Simulation summary

Tb3CuSiSe7 (space group #173), Se vacancy defect (VSe), 6c (0.1, 0.58, 0.74) by HSE06 (remark: further charges may be stable; 4f levels left out) -> (+2/0) transition level above the valence band 0.97 eV, (+2/0) transition level below the conduction band 1.38 eV
Heusler Ni2MnSb, (100)-oriented surface, MnSb termination above 2 Ni by r²SCAN -> E_vac − E_F 3.88 eV
K$_{3}$NaTh$_{2}$O$_{6}$ (space group #15), Ho-on-Na substitution by r2SCAN with HSE06 band edges (remark: further charges may be stable) -> zero-phonon line for hole capture in charge state +1 4.35 eV, relaxation energy for hole capture in charge state +1 0.91 eV, average vibrational quantum for hole capture by a center of charge +1 53 meV, lower limit of the Huang-Rhys parameter for hole capture at q = +1 17.3, ΔE_b (classical, nonradiative hole capture, q = +1) 3.24 eV, E_em (radiative h⁺ capture, initial charge +1) 3.44 eV
α-Al2O3, substitutional Sn impurity at the Al site (SnAl), under the most favorable growth conditions for the defect by r2SCAN with HSE06 band edges (remark: further charges may be stable) -> formation energy for E_F in the middle of the band gap 1.99 eV